* O vacancy near the interface of SiO2 on 4H-SiC, polar (0001)/(000-1) faces, 3.1 Å into the amorphous SiO2 from interface 1, the Si face, (0001), of 4H-SiC against SiO2, total charge 0, reaction: Si-Si + HF → Si-F + H-Si: HISS + transition-state theory with a kT/h prefactor (remark: one path at one site in one model; not checked against measurements) lg(k_f/s⁻¹), ZPE-corrected, at 125 °C 4.8, lg(k_f/s⁻¹), ZPE-corrected, at 400 °C 8.3, log10(k_reverse [s⁻¹]) at 125 °C, incl. ZPE -19.7, log10(k_reverse [s⁻¹]) at 400 °C, incl. ZPE -6.1
* a Si dangling bond (backed by two Si and one O) near the interface of HfO2 on Si(001), 0.6 Å into the Si from interface 2, the lower (001) face of Si against HfO2, total charge 0, reaction: among the atoms of Si-F + H2O, a step that breaks Si-F, Hf-O, O-Hf, Hf-O and O-H and forms Si-O, O-Hf, O-H, Hf-F and Hf-O: HISS + transition-state theory with a kT/h prefactor (remark: one path at one site in one model; a more direct path may be much lower; an end point may not be fully relaxed; more than one step, with one saddle converged; not checked against measurements) lg(k_f/s⁻¹), ZPE-corrected, at 125 °C -11.3, lg(k_f/s⁻¹), ZPE-corrected, at 400 °C -1.2
* near-interface Ge dangling bond backed by three O, GeO2 on Ge(110), 2.0 Å into the amorphous GeO2 from interface 2, total charge 0, reaction: Ge• + H2 → Ge-H + H: HISS + transition-state theory with a kT/h prefactor (remark: one path at one site in one model; not checked against measurements) lg(k_f/s⁻¹), ZPE-corrected, at 125 °C 1.1, lg(k_f/s⁻¹), ZPE-corrected, at 400 °C 6.2